When Al₃Cu₄Mg₂ (space group Cmce) is calculated with r2SCAN meta-GGA, the number of electrons in occupied 3d states per Cu atom is 9.8, the normalized first moment of the occupied Cu 3d projected density of states about E_F is -3.64 eV, the number of electrons in occupied 3p states per Al atom is 2.8 and the normalized first moment of the occupied Al 3p projected density of states about E_F is -3.38 eV.
We ran r2SCAN+rVV10 on C14H22N2NiO4S4 (space group P-1) and found that its number of electrons in occupied 2p states per N atom is 3.5, its DOS-weighted average of E − E_VBM over occupied N 2p states is -8.14 eV, its number of electrons in occupied 1s states per H atom is 0.6, its DOS-weighted average of E − E_VBM over occupied H 1s states is -6.18 eV, its number of electrons in occupied 3d states per Ni atom is 8.8 and its DOS-weighted average of E − E_VBM over occupied Ni 3d states is -1.12 eV.
When CsGd2F7 (space group Cmmm) is calculated with r2SCAN meta-GGA, the number of electrons in occupied 5p states per Cs atom is 6.0, the DOS-weighted average of E − E_VBM over occupied Cs 5p states is -4.39 eV, the number of electrons in occupied 5d states per Gd atom is 0.9, the DOS-weighted average of E − E_VBM over occupied Gd 5d states is -2.19 eV, the number of electrons in occupied 4f states per Gd atom is 7.1 and the DOS-weighted average of E − E_VBM over occupied Gd 4f states is -0.60 eV.
When Ga₂LaRh₂Y (space group P-3m1) is calculated with r2SCAN meta-GGA, the number of electrons in occupied 5d states per La atom is 2.0, the normalized first moment of the occupied La 5d projected density of states about E_F is -2.27 eV, the number of electrons in occupied 4f states per La atom is 0.2, the normalized first moment of the occupied La 4f projected density of states about E_F is -1.61 eV, the number of electrons in occupied 4d states per Y atom is 2.0 and the normalized first moment of the occupied Y 4d projected density of states about E_F is -2.60 eV.
When C₃S₃Ta₄Ti₂ (space group C2/c) is calculated with r2SCAN meta-GGA, the number of electrons in occupied 3p states per S atom is 4.6 and the normalized first moment of the occupied S 3p projected density of states about E_F is -5.90 eV.
We ran r2SCAN+rVV10 on Gd(C₂O₄)Cl·3H₂O (space group P2₁/c) and found that its number of electrons in occupied 2p states per C atom is 1.9, its DOS-weighted average of E − E_VBM over occupied C 2p states is -6.26 eV, its number of electrons in occupied 2p states per O atom is 4.8, its DOS-weighted average of E − E_VBM over occupied O 2p states is -3.48 eV, its number of electrons in occupied 3p states per Cl atom is 5.6 and its DOS-weighted average of E − E_VBM over occupied Cl 3p states is -0.95 eV.
When H₂O₂PRb (space group Pnma) is calculated with r2SCAN meta-GGA, the number of electrons in occupied 2p states per O atom is 5.1 and the DOS-weighted average of E − E_VBM over occupied O 2p states is -1.70 eV.
We ran r2SCAN+rVV10 on B₂Cs₂S₇ (space group C2/c) and found that its number of electrons in occupied 5p states per Cs atom is 6.0, its DOS-weighted average of E − E_VBM over occupied Cs 5p states is -7.60 eV, its number of electrons in occupied 2p states per B atom is 2.3, its number of electrons in occupied 3p states per S atom is 4.4 and its DOS-weighted average of E − E_VBM over occupied S 3p states is -2.78 eV.
We ran r2SCAN meta-GGA on Ag₂Sn₃Sr₃ (space group Cmcm) and found that its number of electrons in occupied 4d states per Ag atom is 9.8, its normalized first moment of the occupied Ag 4d projected density of states about E_F is -4.77 eV, its number of electrons in occupied 5s states per Sn atom is 1.6, its normalized first moment of the occupied Sn 5s projected density of states about E_F is -7.02 eV, its number of electrons in occupied 5p states per Sn atom is 3.6 and its normalized first moment of the occupied Sn 5p projected density of states about E_F is -1.63 eV.
When FeNiScZr (space group F-43m) is calculated with r2SCAN meta-GGA, the number of electrons in occupied 3d states per Sc atom is 1.9, the normalized first moment of the occupied Sc 3d projected density of states about E_F is -1.98 eV, the number of electrons in occupied 4d states per Zr atom is 3.2, the normalized first moment of the occupied Zr 4d projected density of states about E_F is -2.20 eV, the number of electrons in occupied 3d states per Fe atom is 7.0 and the normalized first moment of the occupied Fe 3d projected density of states about E_F is -1.46 eV.
When NaLiZnF4 (space group Cmcm) is calculated with r2SCAN meta-GGA, the number of electrons in occupied 3d states per Zn atom is 9.9, the DOS-weighted average of E − E_VBM over occupied Zn 3d states is -2.52 eV, the number of electrons in occupied 2p states per F atom is 5.8 and the DOS-weighted average of E − E_VBM over occupied F 2p states is -1.51 eV.
We ran r2SCAN+rVV10 on BaLa₂O₂ (space group I4/mmm) and found that its number of electrons in occupied 5p states per Ba atom is 6.0, its normalized first moment of the occupied Ba 5p projected density of states about E_F is -14.54 eV, its number of electrons in occupied 5d states per La atom is 1.4, its normalized first moment of the occupied La 5d projected density of states about E_F is -3.86 eV, its number of electrons in occupied 4f states per La atom is 0.2 and its normalized first moment of the occupied La 4f projected density of states about E_F is -4.44 eV.
We ran r2SCAN+U+rVV10 on Cl₈Na₅Ti (space group Cmmm) and found that its number of electrons in occupied 3d states per Ti atom is 2.4, its number of electrons in occupied 3p states per Cl atom is 5.6 and its DOS-weighted average of E − E_VBM over occupied Cl 3p states is -2.73 eV.
When CaZn₃Zr₂ (space group P4/mmm) is calculated with r2SCAN meta-GGA, the number of electrons in occupied 4d states per Zr atom is 3.6, the normalized first moment of the occupied Zr 4d projected density of states about E_F is -1.69 eV, the number of electrons in occupied 3d states per Zn atom is 9.9 and the normalized first moment of the occupied Zn 3d projected density of states about E_F is -7.30 eV.
We ran r2SCAN meta-GGA on IrPd3B2 (space group Pm) and found that its number of electrons in occupied 5d states per Ir atom is 7.9, its normalized first moment of the occupied Ir 5d projected density of states about E_F is -3.27 eV, its number of electrons in occupied 4d states per Pd atom is 9.1, its normalized first moment of the occupied Pd 4d projected density of states about E_F is -3.54 eV, its number of electrons in occupied 2p states per B atom is 2.4 and its normalized first moment of the occupied B 2p projected density of states about E_F is -4.94 eV.
We ran r2SCAN meta-GGA on Ga₂PV₈ (space group C2/m) and found that its number of electrons in occupied 3p states per P atom is 3.7 and its normalized first moment of the occupied P 3p projected density of states about E_F is -4.79 eV.